{"compound": "BaIr2Zn", "space_group": "R-3m", "method": "r²SCAN", "permittivity at 633 nm (ε1)": 2.7, "permittivity at 633 nm (ε2)": 9.4}